DFT results

## Fe3Sn4 in C2/m, monoclinic, at 3 gigapascals
r2SCAN results
density of states N(E) averaged over approximately EF ± 0.4 eV: 0.467 states/eV per atom
largest single-site spin moment (m_max): 2.610 Bohr magnetons

## Cd2Ga2Sn3 in P-1
r2SCAN results
density of states N(E) averaged over approximately EF ± 0.4 eV: 0.408 states/eV per atom
ΔE relative to the P-1 ordered structure (50% unlike pairs): -0.001 meV per atom

## NbMoO5 in P4/nmm
r2SCAN results
density of states N(E) averaged over approximately EF ± 0.4 eV: 0.316 states/eV per atom

## Se5Ta in Cmcm, orthorhombic
optB88-vdW results
density of states N(E) averaged over approximately EF ± 0.4 eV: 0.359 states/eV per atom

## AlTi6W5 in Immm, orthorhombic
PBEsol results
density of states N(E) averaged over approximately EF ± 0.4 eV: 1.115 states/eV per atom

## Pd2As in Cmc21, -1.2% biaxial strain in the (001) plane
r2SCAN results
density of states N(E) averaged over approximately EF ± 0.4 eV: 0.359 states/eV per atom
elastic strain energy: 1.983 meV per atom
avg. in-plane stress (+ = tension): -1.646 GPa

## As4La2MnPt3 in P-4m2, tetragonal, spin-unpolarized
PBEsol results
density of states N(E) averaged over approximately EF ± 0.4 eV: 0.655 states/eV per atom
energy difference ΔE with respect to the ferromagnetically initialised state: 454.6 meV per Mn atom

## Hf2RuAl3 in P63/mmc
LDA results
density of states N(E) averaged over approximately EF ± 0.4 eV: 0.780 states/eV per atom

## InO4Ru in P21/c, monoclinic, (001) biaxial strain, ε = +1.5%
PBEsol results
density of states N(E) averaged over approximately EF ± 0.4 eV: 0.607 states/eV per atom
near-EF spin polarization: -6.26 %
largest single-site spin moment (m_max): 0.647 Bohr magnetons

## InLu3N2 in P63/mmc, hexagonal
r2SCAN results
density of states N(E) averaged over approximately EF ± 0.4 eV: 0.268 states/eV per atom

## AsB2Ga2In2Sb5 in Pmm2, orthorhombic, at 1.5 gigapascals
MS-PBEl results
density of states N(E) averaged over approximately EF ± 0.4 eV: 0.047 states/eV per atom

## CrMo2N4Ru in P3m1, trigonal, ordered, space group P3m1, 9% unlike pairs
r2SCAN results
density of states N(E) averaged over approximately EF ± 0.4 eV: 0.624 states/eV per atom
ΔE relative to the P-3m1 ordered structure (18% unlike pairs): 76.42 meV per atom